First-principles data

Crystal  Space group  Case  Method  Surface energy per unit area [J/m^2]
ErPt2Si2(001) slab  I4/mmm  top layer a half layer of Er, then Si  DFT (r2SCAN)  1.72
NiPSe3(131) slab  C2/m  top layer P, then Ni2Se6  r²SCAN+rVV10  0.52